DFT results

We ran rev-vdW-DF2 on AlClF adsorbed on Al-terminated Al3Ti(110) and found that its shortest bond from adsorbate Al to surface Ti is 2.62 Å, its shortest bond from adsorbate Al to surface Al is 2.78 Å, its shortest bond from adsorbate F to surface Al is 1.92 Å, its Al-Cl bond length within the adsorbate is 2.14 Å and its Al-F bond length within the adsorbate is 1.84 Å.

We ran rev-vdW-DF2 on AlH(CH3CH(CH3)O) adsorbed on Al-terminated γ-TiAl(110) and found that its shortest bond from adsorbate Al to surface Ti is 2.67 Å, its shortest bond from adsorbate Al to surface Al is 2.78 Å, its shortest bond from adsorbate O to surface Al is 1.88 Å, its C-C bond length within the adsorbate is 1.52 Å, its Al-O bond length within the adsorbate is 1.87 Å and its C-O bond length within the adsorbate is 1.46 Å.